Calculated properties

Formula & Method & Remark & Highest occupied level relative to the bulk VBM [eV] & Lowest unoccupied level minus the bulk CBM [eV] \\
\hline
Σ39 (111) twist grain boundary in diamond-cubic Si & PBEsol & from thin grains and few k-points, so it can be tenths of an eV off & -0.11 & 0.13 \\